crystal & space group & functional & result \\
\hline
PbGe₇ & No. 25 & LDA & density of states within about 0.2 eV of the Fermi energy 0.038 states/eV per atom; isotropic shear modulus μ (Hill approximation) 43.17 GPa; E_VRH 105.7 GPa; ν_VRH 0.224; vL (polycrystal) 4.387 km s⁻¹; polycrystalline transverse sound velocity 2.617 km s⁻¹ \\
NiIrGeSi & No. 26 & BLYP & density of states within about 0.2 eV of the Fermi energy 0.346 states/eV per atom \\